When AgGeO(AsO4) (space group C2/c) is calculated with r2SCAN shifted to the HSE06 gap, the long-wavelength refractive index is 1.94, the electronic contribution to the dielectric constant is 3.75, the 589 nm refractive index is 1.98, the optical anisotropy Δn in the long-wavelength limit is 0.016, the birefringence Δn at 589 nm is 0.024 and the direct optical absorption onset E_onset at 1 μm⁻¹ is 3.11 eV.

When Rb2AgCoO4 (space group Amm2, orthorhombic) is calculated with r2SCAN+U shifted to the HSE06 gap, the long-wavelength refractive index is 1.91, the electronic contribution to the dielectric constant is 3.64, the 589 nm refractive index is 2.02, the optical anisotropy Δn in the long-wavelength limit is 0.605, the birefringence Δn at 589 nm is 0.761 and the Abbe number is 9.1.